Within ωB97M-V//ωB97X-D3(BJ), the gas-phase dissociation InMe(SiMe3)⁺ → InMe + SiMe3⁺ (remark: not checked against measurements) is found to have an energy change on dissociation at 0 K of 1.83 eV.
Within ωB97M-V//ωB97X-D3(BJ), the gas-phase dissociation ZnEt(NMe2)⁻ → Zn(NMe2)⁻ + C2H5 (remark: not checked against measurements; the ion is at best metastable) is found to have an energy change on dissociation at 0 K of 1.27 eV.
the gas-phase dissociation VO(OiPr)3⁺ → VO(OiPr)2⁺ + OiPr was studied in ωB97M-V//ωB97X-D3(BJ) (remark: not checked against measurements), where its energy change on dissociation at 0 K equals 2.46 eV.
the gas-phase dissociation AlCl(NCO)⁺ → Al(NCO) + Cl⁺ was studied in ωB97M-V//ωB97X-D3(BJ) (remark: not checked against measurements), where its energy change on dissociation at 0 K equals 8.31 eV.